First-principles data

We ran DFT (r2SCAN) on Mg on Hf's site next to Sr on Hf's site in monoclinic HfO2 (P21/c) (remark: the host may rearrange around Mg_Hf–Sr_Hf(-2)) and found that its metastable transition level above valence band (-1/-2) is 0.32 eV and its metastable transition level above valence band (-2/-3) is 1.34 eV.